Crystal & Space group & Case & Method & Result \\
\hline
orthorhombic Ni$_{3}$Cu$_{3}$Sn$_{2}$ & #25 & +2% biaxial strain in the (100) plane & DFT (PBEsol) & volume per atom 13 Å³/atom \\
TiCrTe2 & P-3m1 & - & DFT (PBEsol) & net magnetic moment μ 1.0 μB/atom \\